Relaxed structures from a DFT study of S on O's site in ZnO (P63mc)

They can include metastable forms and reference structures, such as a clean host or a free molecule. Learned potentials proposed many of the starting structures, and made any amorphous part.

A periodic cell (O69SZn70), relaxed in HSE06:
140
Lattice="0 11.2562 -5.221 8.1234 -8.4421 -5.221 -8.1234 -8.4421 -5.221" pbc="T T T"
O -0.001 -9.377 -13.68
S -0.001 -3.747 -13.693
Zn -0.001 -7.495 -13.057
Zn -3.238 -1.88 -13.058
Zn 3.237 -1.88 -13.057
Zn -1.837 -4.817 -12.959
Zn 1.835 -4.817 -12.961
Zn -0.001 -1.623 -12.957
O -0.001 -13.083 -11.154
O -1.626 -10.31 -11.07
O 1.625 -10.31 -11.07
O -3.255 -7.515 -11.069
O -0.001 -7.502 -11.068
O 3.253 -7.515 -11.07
O -3.247 -1.879 -11.069
O 3.246 -1.879 -11.069
O -4.87 0.936 -11.072
O 4.869 0.936 -11.072
O -1.628 0.951 -11.057
O 1.627 0.951 -11.057
O -1.668 -4.718 -10.999
O 1.666 -4.718 -11
O -0.001 -1.827 -10.996
Zn 0 -15.007 -10.735
Zn -0.001 -3.755 -10.496
Zn -4.876 -0.939 -10.454
Zn 4.875 -0.939 -10.454
Zn -1.611 -12.189 -10.439
Zn 1.61 -12.189 -10.44
Zn -0.001 -9.38 -10.444
Zn -1.63 -6.599 -10.412
Zn 1.628 -6.599 -10.412
Zn -3.278 -3.743 -10.413
Zn 3.276 -3.743 -10.414
Zn -1.652 -0.919 -10.414
Zn 1.65 -0.919 -10.414
Zn -6.495 1.885 -10.448
Zn -3.258 1.883 -10.438
Zn -0.001 1.879 -10.431
Zn 3.257 1.883 -10.438
Zn 6.493 1.885 -10.447
O -1.66 -12.112 -8.453
O 1.658 -12.112 -8.454
O -3.274 -9.351 -8.455
O -0.001 -9.364 -8.455
O 3.273 -9.351 -8.455
O -4.867 -6.547 -8.479
O 4.865 -6.547 -8.479
O -0.001 -3.759 -8.488
O -6.487 -3.737 -8.481
O 6.486 -3.737 -8.481
O -4.863 -0.969 -8.47
O 4.862 -0.969 -8.47
O -6.453 1.807 -8.461
O 6.451 1.807 -8.461
O -3.238 1.868 -8.451
O 3.236 1.868 -8.451
O -4.8 4.684 -8.458
O -1.601 4.702 -8.465
O 1.599 4.702 -8.465
O 4.798 4.684 -8.457
O -1.626 -6.574 -8.435
O 1.625 -6.574 -8.435
O -3.257 -3.76 -8.437
O 3.256 -3.76 -8.437
O -1.634 -0.94 -8.436
O 1.632 -0.94 -8.436
O -0.001 1.874 -8.446
Zn -0.001 -1.892 -7.858
Zn -4.878 -10.325 -7.836
Zn -1.649 -10.251 -7.82
Zn 1.648 -10.251 -7.82
Zn 4.877 -10.325 -7.836
Zn -3.264 -7.485 -7.819
Zn -0.001 -7.498 -7.814
Zn 3.263 -7.485 -7.819
Zn -4.888 -4.687 -7.822
Zn -1.619 -4.688 -7.845
Zn 1.617 -4.688 -7.845
Zn 4.887 -4.687 -7.822
Zn -6.502 -1.871 -7.833
Zn -3.25 -1.892 -7.82
Zn 3.248 -1.893 -7.82
Zn 6.501 -1.871 -7.833
Zn -4.836 0.885 -7.831
Zn -1.618 0.932 -7.822
Zn 1.617 0.932 -7.822
Zn 4.835 0.884 -7.831
Zn -3.192 3.746 -7.836
Zn 3.19 3.745 -7.836
Zn -0.001 3.752 -7.833
Zn -1.623 6.576 -7.842
Zn 1.622 6.576 -7.842
O -6.461 -7.529 -5.938
O 6.46 -7.529 -5.938
O -1.627 -4.688 -5.854
O 1.625 -4.688 -5.854
O -0.001 -1.886 -5.87
O -3.241 3.755 -5.854
O 3.239 3.755 -5.854
O -1.62 6.577 -5.857
O 1.619 6.577 -5.858
O -3.251 -7.5 -5.839
O -0.001 -7.505 -5.835
O 3.25 -7.5 -5.839
O -4.891 -4.695 -5.837
O 4.89 -4.695 -5.837
O -3.256 -1.888 -5.841
O 3.255 -1.888 -5.841
O -1.626 0.933 -5.838
O 1.624 0.933 -5.838
O -0.001 3.753 -5.846
O -0.001 9.393 -5.847
Zn -4.89 -6.573 -5.22
Zn -1.625 -6.56 -5.229
Zn 1.624 -6.56 -5.228
Zn 4.889 -6.574 -5.22
Zn -3.257 -3.765 -5.221
Zn -0.001 -3.754 -5.229
Zn 3.256 -3.765 -5.221
Zn -1.623 -0.956 -5.245
Zn 1.621 -0.956 -5.245
Zn -4.872 -0.945 -5.216
Zn 4.87 -0.945 -5.216
Zn -3.256 1.881 -5.237
Zn -0.001 1.877 -5.232
Zn 3.254 1.881 -5.237
Zn -1.625 4.704 -5.238
Zn 1.623 4.704 -5.238
Zn -0.001 7.517 -5.223
O -1.624 -0.96 -3.264
O 1.622 -0.96 -3.264
O -3.255 -3.756 -3.237
O 3.253 -3.756 -3.237
O -0.001 -3.746 -3.245
O -0.001 1.878 -3.241
Zn -1.65 0.919 -2.691
Zn 1.648 0.919 -2.691
Zn -0.001 3.783 -2.685
Zn -0.001 -1.875 -2.613

A periodic cell (O69SZn70), relaxed in DD-r2SCAN (23.1% exact exchange):
140
Lattice="0 11.1744 -5.1763 8.0644 -8.3808 -5.1763 -8.0644 -8.3808 -5.1763" pbc="T T T"
O 0 -9.309 -13.561
S -0.001 -3.719 -13.577
Zn 0 -7.439 -12.947
Zn -3.213 -1.867 -12.947
Zn 3.212 -1.867 -12.947
Zn -1.828 -4.785 -12.845
Zn 1.826 -4.785 -12.846
Zn 0 -1.605 -12.842
O 0 -12.985 -11.061
O -1.615 -10.235 -10.973
O 1.614 -10.234 -10.973
O -3.23 -7.461 -10.973
O 3.229 -7.461 -10.974
O 0 -7.447 -10.972
O -3.223 -1.866 -10.973
O 3.222 -1.866 -10.973
O -4.835 0.929 -10.976
O -1.617 0.945 -10.959
O 1.616 0.945 -10.959
O 4.834 0.929 -10.975
O -1.657 -4.685 -10.899
O 1.655 -4.684 -10.9
O 0 -1.812 -10.895
Zn 0 -14.898 -10.654
Zn 0 -9.312 -10.355
Zn -0.001 -3.728 -10.406
Zn -4.841 -0.932 -10.367
Zn 4.84 -0.932 -10.366
Zn -6.447 1.872 -10.358
Zn 6.446 1.872 -10.358
Zn -1.598 -12.1 -10.349
Zn 1.597 -12.1 -10.349
Zn -1.617 -6.553 -10.32
Zn 1.617 -6.553 -10.321
Zn -3.255 -3.715 -10.323
Zn 3.254 -3.715 -10.323
Zn -1.641 -0.912 -10.323
Zn 1.64 -0.912 -10.323
Zn -3.235 1.87 -10.348
Zn 0 1.865 -10.339
Zn 3.234 1.87 -10.348
O -1.648 -12.02 -8.378
O 1.647 -12.02 -8.378
O -3.252 -9.281 -8.38
O 0 -9.296 -8.381
O 3.251 -9.281 -8.38
O -4.831 -6.497 -8.406
O -1.614 -6.528 -8.359
O 1.613 -6.527 -8.359
O 4.83 -6.497 -8.406
O -6.439 -3.708 -8.408
O -3.234 -3.734 -8.361
O -0.001 -3.733 -8.414
O 3.233 -3.734 -8.362
O 6.438 -3.708 -8.408
O -4.827 -0.965 -8.397
O 4.826 -0.965 -8.397
O -1.623 -0.933 -8.36
O 1.622 -0.933 -8.36
O -6.404 1.792 -8.387
O 6.403 1.792 -8.387
O -3.214 1.854 -8.376
O -0.001 1.86 -8.369
O 3.212 1.854 -8.376
O -4.763 4.649 -8.383
O 4.762 4.649 -8.383
O -1.588 4.669 -8.391
O 1.587 4.669 -8.391
Zn -4.843 -10.25 -7.769
Zn 4.842 -10.25 -7.769
Zn -1.638 -10.172 -7.752
Zn 1.637 -10.172 -7.752
Zn -3.242 -7.429 -7.75
Zn 3.241 -7.429 -7.75
Zn -4.854 -4.652 -7.753
Zn -1.607 -4.655 -7.778
Zn 1.606 -4.655 -7.778
Zn 4.853 -4.653 -7.753
Zn -6.455 -1.856 -7.766
Zn -3.226 -1.88 -7.752
Zn 0 -1.879 -7.793
Zn 3.225 -1.88 -7.752
Zn 6.454 -1.856 -7.766
Zn -4.799 0.875 -7.764
Zn -1.606 0.925 -7.753
Zn 1.605 0.925 -7.753
Zn 4.798 0.875 -7.764
Zn -3.166 3.718 -7.769
Zn -0.001 3.725 -7.765
Zn 3.165 3.718 -7.769
Zn -1.611 6.529 -7.776
Zn 1.61 6.529 -7.776
Zn 0 -7.443 -7.745
O -6.412 -7.476 -5.891
O 6.411 -7.476 -5.891
O 0 -7.452 -5.781
O -3.228 -7.444 -5.785
O 3.227 -7.444 -5.785
O -4.857 -4.661 -5.783
O -1.615 -4.653 -5.803
O 1.614 -4.653 -5.803
O 4.857 -4.661 -5.783
O -3.233 -1.875 -5.789
O 0 -1.873 -5.821
O 3.232 -1.875 -5.788
O -1.614 0.927 -5.784
O 1.613 0.927 -5.784
O -3.217 3.728 -5.803
O 0 3.726 -5.793
O 3.216 3.728 -5.803
O -1.608 6.53 -5.807
O 1.607 6.53 -5.807
O -0.001 9.326 -5.794
Zn -4.856 -6.526 -5.175
Zn -1.613 -6.512 -5.184
Zn 1.612 -6.512 -5.184
Zn 4.855 -6.526 -5.175
Zn -3.234 -3.739 -5.177
Zn 0 -3.727 -5.185
Zn 3.233 -3.739 -5.177
Zn -1.611 -0.95 -5.202
Zn 1.61 -0.951 -5.202
Zn -4.836 -0.938 -5.17
Zn 4.835 -0.939 -5.17
Zn -3.233 1.869 -5.194
Zn 0 1.863 -5.186
Zn 3.232 1.869 -5.194
Zn -1.613 4.671 -5.195
Zn 1.612 4.671 -5.195
Zn 0 7.463 -5.178
O -3.232 -3.729 -3.207
O 0 -3.718 -3.216
O 3.231 -3.729 -3.207
O -1.612 -0.955 -3.236
O 1.611 -0.955 -3.236
O 0 1.864 -3.209
Zn -1.639 0.911 -2.674
Zn 1.638 0.911 -2.674
Zn 0 3.758 -2.667
Zn -0.001 -1.861 -2.59
